Calculations on initially bare 4H-SiC(11$\bar{2}$0) after adsorption of 29.8 F per nm² (1.07 nm² cell) with r²SCAN+rVV10 (remark: a rebuilt layer, which a real surface needn't reach; from a provisional projection) yield an initial mean ICOHP of the Si–C back bonds that survive modification, for surface Si that ends up lifted and bonded to 3 added F of -9.51 eV and a mean ICOHP per surviving Si–C back bond on the modified surface (lifted surface Si bonded to 3 of the added F atoms) of -7.25 eV.